Computed values

[HSE06+rVV10 on r²SCAN+rVV10 geometries] single Mo atom on S-deficient freestanding monolayer 1T-ZrS2, with a closest pair of S atoms removed from the top and bottom surfaces (remark: the same calculation in r2SCAN+rVV10 missed its lab check; may not be converged; includes a lasting relaxation of the sheet; the empty opening is metastable): energy relative to the free atom (at the transition state for passing through) = -2.53 eV, energy relative to an adatom on the pristine sheet (at the transition state for passing through) = 0.98 eV
[r²SCAN+rVV10] single Mg atom on S-deficient freestanding monolayer 1T-SnS2, with a closest pair of S atoms removed from the top and bottom surfaces (remark: this method missed its lab check; may not be converged): energy relative to the free atom (at the transition state for passing through) = -1.07 eV, energy relative to bulk Mg (at the transition state for passing through) = 0.74 eV, energy relative to an adatom on the pristine sheet (at the transition state for passing through) = 1.27 eV
[RPBE on r²SCAN+rVV10 geometries] 1T-SnS2 monolayer, free-standing, with one top-side S point vacancy and one Zn atom (remark: the same calculation in r2SCAN+rVV10 missed its lab check; may not be converged): energy relative to the free atom (at the transition state for passing through) = 0.53 eV, energy relative to an adatom on the pristine sheet (at the transition state for passing through) = 0.89 eV
[RPBE on r²SCAN+rVV10 geometries] single Hf atom on Se-deficient freestanding monolayer 1T-PtSe2, with a closest pair of Se atoms removed from the top and bottom surfaces (remark: the same calculation in r2SCAN+rVV10 missed its lab check): energy relative to the free atom (at the transition state for passing through) = -6.03 eV
[HSE06+rVV10 on r²SCAN+rVV10 geometries] single Na adatom on freestanding graphene with one C vacancy, lattice expanded 2% in both in-plane directions (remark: the same calculation in r2SCAN+rVV10 missed its lab check; the saddle is unconfirmed): energy relative to the free atom (at the transition state for passing through) = 2.73 eV
[rev-vdW-DF2 on r²SCAN+rVV10 geometries] one Sb atom on substrate-free graphene with a V6 hole (one C6 ring removed) and one F attached to each of its 6 rim atoms (remark: the same calculation in r2SCAN+rVV10 missed its lab check; the highest hop lies on one face, not in the crossing): energy relative to the free atom (at the transition state for passing through) = 1.18 eV, energy relative to an adatom on the pristine sheet (at the transition state for passing through) = 1.36 eV
[r²SCAN+rVV10] single Re atom on free-standing graphene with a six-atom vacancy (one ring removed) whose 6 edge atoms are substituted by O (remark: this method missed its lab check; a second code binds it more weakly): energy relative to the free atom (at the transition state for passing through) = 0.05 eV
[HSE06+rVV10 on r²SCAN+rVV10 geometries] single Al atom on suspended 1H-MoS2 monolayer with a 21.8° 5-7 tilt grain boundary having Mo-Mo bonds (remark: the same calculation in r2SCAN+rVV10 missed its lab check; the top is a crossing of two electronic states): energy relative to the free atom (at the transition state for passing through) = -3.82 eV, energy relative to an adatom on the pristine sheet (at the transition state for passing through) = -2.14 eV
[HSE06+rVV10 on r²SCAN+rVV10 geometries] single V atom on S-deficient freestanding monolayer 1T-SnS2, with a closest pair of S atoms removed from the top and bottom surfaces (remark: the same calculation in r2SCAN+rVV10 missed its lab check; may not be converged): energy relative to the free atom (at the transition state for passing through) = -3.43 eV, energy relative to an adatom on the pristine sheet (at the transition state for passing through) = 0.61 eV
[r²SCAN+rVV10] 1T-PtSe2 monolayer, free-standing, with one top-side Se point vacancy and one W atom (remark: this method missed its lab check; may not be converged): energy relative to the free atom (at the transition state for passing through) = -2.55 eV, energy relative to bulk W (at the transition state for passing through) = 5.80 eV
[rev-vdW-DF2 on r²SCAN+rVV10 geometries] one Sn atom on substrate-free graphene with a V6 hole (one C6 ring removed) and one F attached to each of its 6 rim atoms (remark: the same calculation in r2SCAN+rVV10 missed its lab check; the highest hop lies on one face, not in the crossing): energy relative to the free atom (at the transition state for passing through) = -0.05 eV, energy relative to an adatom on the pristine sheet (at the transition state for passing through) = 0.42 eV
[HSE06+rVV10 on r²SCAN+rVV10 geometries] W adatom on freestanding h-BN monolayer with one B vacancy and 3 O substituents on its rim (remark: the same calculation in r2SCAN+rVV10 missed its lab check; the top is a crossing of two electronic states): energy relative to the free atom (at the transition state for passing through) = 2.05 eV, energy relative to an adatom on the pristine sheet (at the transition state for passing through) = 2.37 eV
[r²SCAN+rVV10] one Bi atom on substrate-free graphene with a V6 hole (one C6 ring removed) and one F attached to each of its 6 rim atoms (remark: this method missed its lab check; the highest hop lies on one face, not in the crossing): energy relative to the free atom (at the transition state for passing through) = 1.21 eV, energy relative to bulk Bi (at the transition state for passing through) = 3.76 eV, energy relative to an adatom on the pristine sheet (at the transition state for passing through) = 1.39 eV
[HSE06+rVV10 on r²SCAN+rVV10 geometries] W adatom on free-standing 1L 1H-MoSe2 with one top-face Se atom exchanged for O (remark: the same calculation in r2SCAN+rVV10 missed its lab check; the top is a crossing of two electronic states): energy relative to the free atom (at the transition state for passing through) = -1.42 eV, energy relative to an adatom on the pristine sheet (at the transition state for passing through) = 0.14 eV
[HSE06-D3(BJ) on r²SCAN+rVV10 geometries] atomic phosphorus (one atom) on a freestanding monolayer h-BN nanosheet with a single N-site vacancy, the relaxed defect's two sides differ, and one is called the upper (remark: r2SCAN+rVV10 missed the one such barrier measured; partly strain, at r2SCAN+rVV10's lattice constant): energy relative to the free atom (at the transition state for passing through) = -5.39 eV, energy relative to an adatom on the pristine sheet (at the transition state for passing through) = -5.23 eV